Task: estimate the HSE06 result for a Ge dangling bond (backed by two Si and one Ge) with added H near the interface of SiO2 on relaxed Si0.25Ge0.75(001) (located in Si₀.₂₅Ge₀.₇₅, interface 1 at a distance of 0.9 Å) (remark: one site in one model; a lower structure may be missing; this method missed its lab check).
Answer: binding energy (positive if bound) relative to interstitial H 8.6 Å into the Si0.25Ge0.75 (Fermi level at the VBM of Si0.25Ge0.75) 2.14 eV, binding energy (positive if bound) relative to interstitial H 8.6 Å into the Si0.25Ge0.75 (Fermi level at mid-gap of Si0.25Ge0.75) 2.22 eV and binding energy (positive if bound) relative to interstitial H 8.6 Å into the Si0.25Ge0.75 (Fermi level at the CBM of Si0.25Ge0.75) 1.39 eV